Formula & Symmetry & System & Theory & Remark & Result \\
\hline
C-type Y$_2$O$_3$ & - & native O interstitial, charge state +1, C1 symmetry & RPBE at r²SCAN's lattice & - & O-O bond distance at the defect site 1.387 Å \\
monoclinic Ga$_2$O$_3$ & - & Be atom occupying a Ga lattice site paired with a F atom occupying an O lattice site, charge 0, on the Ga site with 4 O at 1.84 to 1.87 Å and the O site with 3 Ga at 1.84 to 1.94 Å, atom: O with 1 Be at 1.61 Å and 3 Ga at 2.03 to 2.07 Å, 1.6 Å from the defect & PBEsol ΔSCF on r²SCAN geometries & such values missed their lab check & oxygen 1s core-electron binding energy minus its value at the same site in the defect-free lattice -0.33 eV; O 1s core-level shift with respect to the site-averaged pristine bulk value -0.22 eV \\
TaN & #187 & vacancy-assisted Os migration, on the N sublattice, in a pair with one N vacancy & PBEsol on r²SCAN geometries & not checked against measurements; may not be converged with the cell's size & impurity–vacancy binding energy (positive if attractive) 2.41 eV \\
monoclinic HfO2 & P21/c & N on O's site next to Nb on Hf's site, charge +1, spin 1/2, on the O site with 3 Hf at a mean 2.08 Å, about C1 symmetry, nucleus: Nb with 6 O at 1.92 to 2.20 Å and 1 N at 2.01 Å, part of the defect, 2.01 Å from the atom with the most spin & r²SCAN on HSE06 geometries & this charge is never the stable one & site spin magnetisation (Voronoi-cell integration) -0.023 electrons \\
surface step H$_2$* → 2 H* over mixed Al/Ni-terminated NiAl(110) carrying 14.9 H per nm² & - & cell cross-section 0.94 nm^2 & rev-vdW-DF2 & this method missed its lab check on clean surfaces' barriers; DFT didn't follow the whole path & activation energy (E$_a$) relative to the adsorbed reactant state 0.42 eV; transition-state energy relative to the gas-phase reactant 0.32 eV \\
gas-phase proton-transfer reaction Ti(CH$_3$O)$_3$Cl + CH$_3$OH → Ti(CH$_3$O)$_4$ + HCl & - & - & ωB97M-V//ωB97X-D3(BJ) & - & Eckart tunneling coefficient of the highest-lying transition state at 100 °C 1; Eckart tunneling coefficient of the highest-lying transition state at 200 °C 1; Eckart tunneling coefficient of the highest-lying transition state at 300 °C 1; Eckart tunneling coefficient of the highest-lying transition state at 400 °C 1 \\
the aqueous cleavage of the Ti-O bond of Ti(OH)3-OTi(OH)3 (a cluster model of TiO2) by water (helped by NH3) & - & 3 further explicit waters, etchant at 1 mol/L, hydrolysis & LC-ωPBE-D3(BJ)/SMD//B3LYP-D4 & this method missed its lab check; includes the metal's uptake of water; the metal may hold too few waters; forms with a further bridge, which can be much lower, were left out & Gibbs energy of the activated complex for titanium–oxygen bond rupture minus that of the isolated reactants at 25 °C 26.8 kJ/mol \\
In on Hf's site near the interface of amorphous HfO2 on amorphous In3GaZn2O8 & - & 5.6 Å into the amorphous HfO2 from interface 2, at a site bonded to 6 O & HSE06 & one site in one model; a metastable level; involves a charge at which the stack's own anions bond to each other; this method missed its lab check; includes rebonding & configuration coordinate displacement ΔQ for the +1/0 transition 6.9 amu^½ Å \\
gaseous AlMe & - & name: methylaluminium & binary-encounter-Bethe (BEB) theory on G0W0 levels//ωB97X-D3(BJ) & not checked against measurements & total cross section for ionization by electron impact at 8 eV 0.0311 Å²; total cross section for ionization by electron impact at 10 eV 0.744 Å²; total cross section for ionization by electron impact at 12 eV 1.38 Å²; total cross section for ionization by electron impact at 15 eV 2.54 Å²; total cross section for ionization by electron impact at 20 eV 4.37 Å²; total cross section for ionization by electron impact at 30 eV 6.39 Å² \\
TaB$_2$ & #191 & Ru at an interstitial site & PBEsol on r²SCAN geometries & not checked against measurements; it pushes an atom of B off its site & E$_{sol}$(Ru) vs. bulk Ru 6.52 eV \\
vapor-phase Fe(CO)$_2$(NO) splitting into neutral Fe(CO)$_2$ and NO fragments & - & - & CCSD(T)//ωB97X-D3(BJ) & not checked against measurements; some of this molecule's thresholds have a large triples correction; spin-contaminated & bond dissociation energy (BDE) at 0 K 2.03 eV \\
gaseous TiCpMe2 & - & name: (cyclopentadienyl)dimethyltitanium & binary-encounter-Bethe (BEB) theory on Hartree-Fock orbitals with an ωB97M-V threshold & not checked against measurements & ionization rate constant K$_{iz}$ for Maxwellian electrons at T$_e$ = 2 eV 8.2e-16 m³/s; ionization rate constant K$_{iz}$ for Maxwellian electrons at T$_e$ = 3 eV 5.5e-15 m³/s; ionization rate constant K$_{iz}$ for Maxwellian electrons at T$_e$ = 5 eV 3.1e-14 m³/s \\
the gas-phase protolysis MoCp2Cl2 + N2H4 → Mo(NH2NH)Cp2Cl + HCl & - & - & transition-state theory with Eckart tunneling on ωB97M-V//ωB97X-D3(BJ) & this method missed its lab check on rates & common logarithm of the limiting high-pressure reaction probability per collision at 100 °C -19.5; common logarithm of the limiting high-pressure reaction probability per collision at 200 °C -16.6; common logarithm of the limiting high-pressure reaction probability per collision at 300 °C -14.7; common logarithm of the limiting high-pressure reaction probability per collision at 400 °C -13.4 \\
amorphous oxide with a metal composition of In:Ga:Zn = 5:1:3 & - & O atom (bonded to 2 In and 1 Zn at 1.96 to 2.14 Å), undefected host, quenched structure no. 6 & r²SCAN & such values missed their lab check; a learned potential made the glass & C_Q (e²qQ/h) of ¹⁷O 4.02 MHz; asymmetry parameter η of the electric field gradient tensor 0.32 \\
rutile SnO2 & P42/mnm & Zn on Sn's site, net spin 1 μB at charge -1 and 0 μB at charge -2 & HSE06 & the carrier changes its orbital on the way; from an extrapolated curve; such barriers missed their lab check, and real ones can be far lower & height of the crossing point above the initial-state minimum in the configuration coordinate diagram, hole capture at q = -2 0.00 eV \\
surface-hydroxylated bixbyite-structured In$_2$O$_3$(111) bearing 3.4 bridge-bonded OH per nm² & - & O atom (in C2H5O; bonded to C, and to 2 In of the surface) of the adsorbed product of the step OH* + EtOH → OEt* + H2O, 0.56 nm⁻² coverage & PBEsol ΔSCF on r²SCAN+rVV10 geometries & not checked against measurements; the product may have lower forms & O 1s XPS binding-energy shift relative to O bonded to H and C in gaseous ethanol -3.74 eV \\
amorphous In-Ga oxide (In:Ga = 2:1) & - & Ga atom (bonded to 5 O; to 4 O without the defect; 2.58 Å from the defect) at an O vacancy holding one H (charge -1; as H on metal; the missing O was bonded to 2 In and 2 Ga; nearest metals In at 1.6 Å, In at 2.0 Å, Ga at 2.2 Å, Ga at 3.0 Å and Ga at 3.3 Å) & LAK on r²SCAN geometries & such values missed their lab check; a learned potential made the glass; it may ionize in a larger cell; metals trap two of the electrons, and in HSE06 such forms are almost never as stable as charge +1; includes a lasting rearrangement of the glass & C_Q(⁷¹Ga) 29.0 MHz \\
La,Cl-codoped polar orthorhombic Hf$_{0.5}$Zr$_{0.5}$O$_2$ (Pca2₁) with La on 6.25% of cation sites and Cl on 3.12% of anion sites & - & stress-free, Hf$_{15}$Zr$_{15}$La$_2$O$_{62}$Cl$_2$ SQS supercell, one configuration & r²SCAN+rVV10 & - & one third of the trace of the static dielectric tensor at fixed strain 23.9; clamped static relative permittivity along a (long axis) 21.4; low-frequency dielectric constant along [010], clamped cell 24.7; static dielectric constant along the polar c axis at fixed strain 25.6 \\
diamond (C) & - & substitutional Al atom paired with H at an interstitial site, M$_{tot}$ = 0 μ_B at q = 0, M$_{tot}$ = 1 μ_B at q = -1 & r²SCAN & the pair isn't bound at some charges; such energies were too low in their lab check & vertical absorption energy for exciting an electron from the defect at charge -1 to the conduction band 2.29 eV; vertical emission energy for radiative capture of a hole by the defect in charge state -1 2.07 eV \\
exchange reaction SiF$_3$CH$_2$CH$_3$(g) + Zn(C$_2$H$_5$)$_2$(g) → SiF$_2$(CH$_2$CH$_3$)$_2$(g) + Zn(C$_2$H$_5$)F(g) & - & - & ωB97M-V//ωB97X-D3(BJ) & not checked against measurements & enthalpy change of the reaction at 298 K 31.7 kJ/mol; Gibbs free energy of the products relative to the reactants at 100 °C and 1 bar 34.6 kJ/mol; Gibbs free energy of the products relative to the reactants at 200 °C and 1 bar 35.1 kJ/mol; Gibbs free energy of the products relative to the reactants at 300 °C and 1 bar 35.6 kJ/mol; Gibbs free energy of the products relative to the reactants at 400 °C and 1 bar 36.1 kJ/mol \\
Os & #194 & interstitial C (C$_\text{i}$) diffusion, at the highest-energy saddle point for 3D diffusion, C coordinated by 3 Os & r²SCAN & - & shortest C-Os interatomic distance 1.86 Å; distance between the C atom and the closest Os site of the perfect lattice 1.57 Å; site-to-site distance d for the C jump 1.65 Å \\
Y/Mo co-doped tetragonal HfO$_2$ (P42/nmc) with 6.25% Y and 3.12% Mo on the cation sites & - & stress-free, Hf$_{29}$Y$_2$MoO$_{64}$ SQS supercell, one configuration & r²SCAN & the same calculation in r2SCAN+rVV10 missed its lab check & relative energy with respect to the ferroelectric Pca2_1 phase 41.6 meV per formula unit \\
aqueous conversion of [Si(C3H2O4)2(OH)2]²⁻ (octahedral, singlet, ligand bound by 4 carboxyl O) to [Si(C3H2O4)(C3H3O4)(OH)3]²⁻ (trigonal bipyramidal, singlet, ligand bound by 2 carboxyl O, protonated at carboxyl O) & - & balanced by liquid water; ligand, in any protonation state: malonate & r²SCAN-D4/SMD//B3LYP-D4 with no outer waters & not checked against measurements & standard-state Gibbs free energy change (25 °C) 8.9 kJ/mol \\
4H-SiC & #186 & Al atom occupying a Si lattice site paired with a Be atom occupying a Si lattice site, 4H polytype, charge 0, spin 1/2, on the hexagonal site of Si and the quasi-cubic site of Si, about Cs symmetry, nucleus: Si with 4 C at 1.87 to 1.91 Å, 1.87 Å from the atom with the most spin, mean of 2 alike & HSE06 & the ground state is unsure; may be spin-contaminated & site spin magnetisation (Voronoi-cell integration) 0.004 electrons; net s-electron spin within the atom's projector augmented-wave sphere -0.002 electrons; local p-channel spin population (PAW-sphere projection) -0.003 electrons; atomic d spin population ρ$_d$ (PAW sphere) 0.007 electrons \\
near-interface Zn_Hf in an a-HfO$_2$/a-InGa$_3$Zn$_2$O$_8$ stack & - & d = 5.6 Å from interface 2 into a-HfO$_2$, local coordination 7 × O & HISS & one site in one model; a metastable level in HSE06; includes a wider rearrangement of the stack; not converged with the cell's size; the same calculation in HSE06 missed its lab check & Fermi level above the amorphous InGa$_3$Zn$_2$O$_8$ VBM at which charge states -1 and -2 have equal formation energy 1.56 eV \\
CH$_2$C(CH$_2$)N adsorbed on the (010) surface of NiSi with mixed Ni/Si termination (lattice parameters b < a < c) & - & - & r²SCAN+rVV10//rev-vdW-DF2 & the same calculation in rev-vdW-DF2 missed its lab check & ΔE$_{form}$ with CH$_4$, NH$_3$ and H$_2$ gases as the energy reference 2.42 eV \\
pristine (110) face of RuO$_2$ & - & ordered monolayer of the carboxylic acid C5H10O2 (R-COOH → RCOO* + H*, R = butyl, H* on a surface anion), 2.55 × 10¹⁴ molecules/cm², 1 per cell & optB88-vdW on rev-vdW-DF2 geometries & not checked against measurements; r2SCAN+rVV10's magnetism here may be an artefact; without spin, though the layer may be magnetic & energy of reaction per attached molecule starting from the unfunctionalised substrate and the gas (negative if downhill) -3.31 eV \\
H$_3$O⁺-assisted cleavage of the Ti–O bond by HF in water for the Ti(OH)$_3$-OTi(OH)$_3$ cluster model of TiO$_2$ & - & extra explicit H2O: 3, etchant: 1 mol/L, preassociated, pathway: metal binds incoming ligand first & PBE0-D3(BJ)/SMD//B3LYP-D4 & this method missed its lab check; includes the metal's uptake of water; the metal may hold too few waters; forms with a further bridge, which can be much lower, were left out & reactant-complex free energy at 25 °C, referenced to the free reactants -17.6 kJ/mol; Gibbs free energy of the intermediate (bond intact, new non-water ligand on the metal) relative to the separated reactants at 25 °C -58.6 kJ/mol; Gibbs free energy of the product complex relative to the separated reactants at 25 °C -20.3 kJ/mol \\
amorphous Si3N4 with 4.3 F and 4.3 NH per nm² & - & N atom (bonded to 2 C, and to Si of the surface) of intact adsorbed pyridine, coverage 0.86 per nm² & PBEsol ΔSCF on r²SCAN+rVV10 geometries & not checked against measurements; one small patch, and a learned potential made the glass; the surface is metastable, as it has a lower form; less sure, as electrons probably drifted into a level that the hole pulls down & CLS of N 1s relative to N bonded to 2 C in pyridine vapour 1.13 eV \\
amorphous oxide with a metal composition of In:Ga:Zn = 2:1:1 & - & O atom (bonded to 1 In, 1 Ga and 1 Zn; 2.51 Å from the defect) at an O vacancy holding one H (charge +1; as H on metal; the missing O was bonded to 1 In and 2 Ga; nearest metals Ga at 1.7 Å, Ga at 2.2 Å, In at 2.3 Å, In at 3.0 Å and Zn at 3.4 Å) & r²SCAN & not checked against measurements; a learned potential made the glass; without the cell's charged background, about 0.2 eV higher per unit of positive charge; with the core hole its sign may differ & O 1s binding energy shift in the initial-state approximation, relative to the O mean in the pristine film -0.08 eV; defect-induced initial-state shift in the O 1s binding energy of the same atom 0.36 eV \\
Al–N bond breaking in Al(OH)$_2$(H$_2$O)-NHAl(OH)$_2$(H$_2$O) (AlN model cluster) by H$_2$O$_2$(aq) with its O–O bond retained & - & 3 additional explicit waters, etchant concentration 1 mol/L, via initial coordination of the entering group to the metal & ωB97M-V/SMD//B3LYP-D4 & this method missed its lab check; includes the metal's uptake of water; the metal may hold too few waters; forms with a further bridge, which can be much lower, were left out & reactant-complex free energy at 25 °C, referenced to the free reactants -12.7 kJ/mol; free energy of TS1 with respect to the isolated reactants at 25 °C (Al–O formation with 2 H transfers) 31.3 kJ/mol; Gibbs free energy of the intermediate (bond intact, new non-water ligand on the metal) relative to the separated reactants at 25 °C -2.2 kJ/mol; Gibbs free energy ΔG at 25 °C of the second transition state, in which the Al–N bond breaks and H is transferred, referenced to infinitely separated reactants 54.6 kJ/mol; Gibbs free energy of the product complex relative to the separated reactants at 25 °C -46.6 kJ/mol \\
F_O in amorphous In-Ga-Zn-O (In:Ga:Zn = 1:3:6) & - & O site with Ga–O = 1.87 Å and Zn–O = 1.97, 2.05, 2.05 Å before defect formation & HSE06 & a learned potential made the glass; not checked against measurements; one site in one model; includes a lasting rearrangement of the glass & Fermi level, counted upwards from the conduction band minimum, at which the ion takes two electrons and parts into a neutral O vacancy and a distant ion (charge +1) 0.48 eV \\